Calculated properties

r²SCAN+rVV10 gives atomic F adsorbed on bare θ-TaN(0001), ending in Ta (coverage of 1.12 × 10¹⁴ cm⁻²) (remark: the surface is metastable, as it has a lower form) a net QTAIM charge of the adsorbate of -0.77 e, a work function change upon adsorption of -0.13 eV and an unsigned net spin moment of the adsorbate by Hirshfeld population analysis of 0.00 μB.

ωB97M-V//ωB97X-D3(BJ) gives gaseous IrF(NH2) (name: amidofluoroiridium) (remark: not checked against measurements; a ground state's spin is unsure) a vertical ionisation energy (VIE) of 9.05 eV, an adiabatic IE of 9.04 eV and an adiabatic electron affinity (AEA) of 1.90 eV.

harmonic transition-state theory on RPBE//rev-vdW-DF2 predicts that SiH3CH3* → SiH2CH3* + H* on C49 TiSi2(021) (Si-terminated, a < c < b setting) (remark: DFT didn't follow the whole path) has a log10 of the reverse rate constant in s⁻¹ at 300 °C, per site at unit coverages of 2.6 and a log10 of the reactive sticking coefficient at 300 °C of -7.9.

LDA gives O-substituted zinc blende Al0.75Sc0.25N, 12.5% on anion sites, with 4.17% of cation sites vacant to compensate (fully relaxed, single Al34Sc12N42O6 SQS) (remark: the same calculation in HSE06 missed its lab check) a computed band gap (counting any defect levels) of 1.9 eV.

HSE06 (partly with r²SCAN force constants) + T-matrix predicts that a substitutional Be atom in diamond-cubic germanium (Fd-3m) (defect charge of -2) (remark: not checked against measurements; from a small supercell, whose images affect the defect strongly) has a resonance frequency for phonon scattering of 3.7 THz.

PBE0-D3(BJ)//ωB97X-D3(BJ) gives the pre-reaction complex of the gas-phase reaction Al(CH3)3 + Si(NH2)(OSiH3)3 → Al(CH3)2(NH2) + Si(CH3)(OSiH3)3 (singlet; second reactant: a molecular model of an amino group on oxide; surface modeled: silicon oxynitride) (remark: not checked against measurements) a ΔH(298 K) relative to separated reactants of -91.5 kJ/mol.

RPBE ΔSCF on r²SCAN+rVV10 geometries predicts that an N atom (bonded to N, and to Ru of the surface) of intact adsorbed N2O on Ru(0001), with a quarter layer of O in hcp hollows (2×2) (coverage 0.99 per nm²) (remark: at best metastable, as a reacted form is lower) has a N 1s core-level binding energy relative to EF (calibrated against one experimental peak) of 400.32 eV.

r²SCAN+rVV10 gives layered hexagonal (held flat) GaN with Nd on 33.3% of the cation sites (stress-free, one quasi-random Ga32Nd16N48 cell) an effective coordination number (ECN) of Ga of 3.5, an average bond distance of Ga to its bonded neighbors of 1.958 Å, an effective coordination number (ECN) of Nd of 4.3, an average bond distance of Nd to its bonded neighbors of 2.347 Å, an effective coordination number (ECN) of N of 2.9 and an average bond distance of N to its bonded neighbors of 1.997 Å.